{"compound": "Mn2O(PO4)", "space_group": "C2/c", "method": "r2SCAN+U", "effective electron mass at 3° to the c direction [m₀]": 2.5, "effective mass of conduction electrons along a direction inclined 3° to the reciprocal lattice vector a* [m₀]": 18, "m_e*[010] [m₀]": 19}
{"compound": "Ca1 In4 Zn1", "space_group": "#63", "method": "r2SCAN", "optical dielectric constant (real part, 633 nm)": -22, "Im(ε) at 633 nm": 26}
{"compound": "Ho2 O5 S2 Ti2", "space_group": "#139", "method": "r2SCAN", "m* of holes parallel to the (001) plane [m₀]": 0.52}
{"compound": "Ir6 Mn1 Zn1", "space_group": "#123", "method": "r2SCAN", "density of states at the Fermi level with spin-orbit coupling [per eV per atom]": 1.00, "E_coh (SOC) [eV per atom]": 5.48}